First-principles data

With DFT-r2SCAN, we obtain for In3TeSeS2 in P-1 (P-1-type order, 80% pairs of dissimilar atoms) a lattice parameter along the a axis of 6.816 angstrom, a length of lattice vector b of 7.893 angstrom, a c-axis lattice parameter of 7.980 angstrom, a crystallographic density Dx of 5.761 g/cm3 and a ⟨dNN⟩ of 2.717 angstrom.